- coloradoite (HgTe): DFT-PBEsol ΔE (vs. P42/mnm phase) -43.74 meV atom⁻¹
- C1 O2 (Pa3̄): r2SCAN+D3(BJ) ΔE (vs. P42/mnm phase) -8.81 meV atom⁻¹